First-principles data

Calculations on a single Mg adatom on Si(111), with one CH3 on each top Si atom (unreacted with the surface) with DFT-PBEsol (remark: the same calculation in r2SCAN+rVV10 missed its lab check) yield an atomic binding energy to the surface, referenced to the atom in vacuum (positive if bound) of 0.05 eV.